At the RPBE harmonic vibrations level, Pt supported on Re-covered Ru(0001) at 220°C under an external strain of +1.5% shows a metal–adsorbate stretching frequency of CO adsorbed atop of 448 cm⁻¹ and a ν_C–O (on-top CO) of 2060 cm⁻¹.

At the RPBE harmonic vibrations level, the Pd overlayer on Pt/Au(111) held at 150 °C shows a metal–adsorbate stretching frequency of CO adsorbed atop of 462 cm⁻¹ and a ν_C–O (on-top CO) of 2053 cm⁻¹.

At the RPBE harmonic vibrations level, Rh$_3$Au on Ir(111) with an interlayer of Re (T = 110 °C, strain = −1.5%) shows a metal–adsorbate stretching frequency of CO adsorbed atop of 446 cm⁻¹ and a ν_C–O (on-top CO) of 2022 cm⁻¹.

According to RPBE harmonic vibrations, Pd$_3$Rh-covered Rh(111) subjected to +2% strain at T = 200 °C has a metal–adsorbate stretching frequency of CO adsorbed atop of 487 cm⁻¹ and a ν_C–O (on-top CO) of 2016 cm⁻¹.

At the RPBE harmonic vibrations level, platinum on ruthenium (0001) at 285 °C under an applied strain of −2% shows a metal–adsorbate stretching frequency of CO adsorbed atop of 448 cm⁻¹.

According to RPBE harmonic vibrations, Pt$_3$Cu-covered Re(0001) subjected to −0.5% strain at T = 180 °C has a metal–adsorbate stretching frequency of CO adsorbed atop of 443 cm⁻¹ and a ν_C–O (on-top CO) of 2048 cm⁻¹.

According to RPBE harmonic vibrations, Pt$_3$Rh on Pt(111) with an interlayer of Pd (T = 50 °C, strain = +2%) has a metal–adsorbate stretching frequency of CO adsorbed atop of 508 cm⁻¹ and a ν_C–O (on-top CO) of 2036 cm⁻¹.

At the RPBE harmonic vibrations level, Au3Pd/Re(0001), 0 °C shows a metal–adsorbate stretching frequency of CO adsorbed atop of 374 cm⁻¹.

At the RPBE harmonic vibrations level, the Pd(111) surface at a temperature of 50 °C shows a metal–adsorbate stretching frequency of CO adsorbed atop of 446 cm⁻¹ and a ν_C–O (on-top CO) of 2055 cm⁻¹.

According to RPBE harmonic vibrations, Ag$_3$Pd-covered Ag(111) subjected to −1% strain at T = 200 °C has a metal–adsorbate stretching frequency of CO adsorbed atop of 402 cm⁻¹.